Calculated properties

Compound; Space group; System; Method; Remark; Density of states within about 0.4 eV of the Fermi level [states/eV per atom]
Ca3Pt7Al2; C2/m, #12; neutral missing calcium atom (16-fold site), supercell size: 36 atoms; r2SCAN+SOC; doubtful: a label or description may not fit the structure that was computed; 0.437
NiAg8; I4/mmm, #139; substitutional gold on the silver site (next to 10 Ag and 2 Ni), substitution level 1/24; PBEsol; -; 0.426
La3Se4; I-43d; -; HISS; -; 0.593
MgHf2Zr; P4mm, #99; -; optB86b-vdW; -; 0.918